{"formula": "amorphous Ga2O3", "case": "O atom (of a hydroxyl; neighbours Ga at 1.89 Å (which has 4 O), Ga at 1.92 Å (4 O); H at 0.973 Å; 0.97 Å from the defect) at interstitial H (charge +1; as a hydroxyl; nearest metals Ga at 2.4 Å, Ga at 2.5 Å, Ga at 2.7 Å, Ga at 3.0 Å and Ga at 3.5 Å), 1 eV broadening, energy scale calibrated to ZnO's measured peak", "xc": "r2SCAN with half a core hole", "remark": "such values missed their lab check; a learned potential made the glass; includes a lasting rearrangement of the glass", "onset energy of the oxygen K-edge NEXAFS spectrum at the 0.25 Mb level [eV]": 535.21, "O K-edge XAS intensity-weighted average energy (IWAE, 528–548 eV) [eV]": 540.45, "1st peak energy in O K-XANES (of 2 peaks) [eV]": 537.8, "energy position of oxygen K-edge XANES peak 2 of 2 [eV]": 540.5}
{"formula": "post-reaction complex for the gas-phase silyl transfer MoOF4 + SiH2Cl2 → MoO(SiHCl2)F3 + HF", "case": "singlet state", "xc": "r2SCAN-D4//ωB97X-D3(BJ)", "remark": "not checked against measurements", "relative enthalpy ΔH at 298 K (isolated reactants taken as zero) [kJ mol⁻¹]": 78.7}
{"formula": "reaction AlH3(N(CH3)3)* → AlH2(N(CH3)3)* + H* on Al/Ir-terminated IrAl(110) precovered with 2.9 PF3 per nm²", "case": "supercell area of 1.02 nm²", "xc": "harmonic transition-state theory on RPBE//rev-vdW-DF2", "remark": "a bond is so stretched that an adsorbate may be little more than its pieces; it may split as it lands; may be too fast, as any rise to the separated fragments isn't counted", "decadic logarithm of the forward rate coefficient in s⁻¹ at 200 °C": 10.3, "decadic logarithm of the forward rate coefficient in s⁻¹ at 300 °C": 10.8, "decadic logarithm of the forward rate coefficient in s⁻¹ at 400 °C": 11.1}
{"formula": "H/Si(110) at a coverage of one H on every top-layer Si atom", "case": "etch step (*Si)(*SiH)2Si• + NF3(g) → (*Si)(*SiH)2SiF + NF2(g) (the dangling bond taking F from NF3), cell area 1.25 nm²", "xc": "HSE06-D3(BJ)//r2SCAN+rVV10", "remark": "not checked against measurements", "E_ads of the reactant (negative if bound) [eV]": -0.10, "reaction energy from separated reactants to separated products [eV]": -3.17, "energy change on forming the adsorbed products from the separated reactants [eV]": -3.28, "energy required to desorb the volatile reaction product [eV]": 0.10}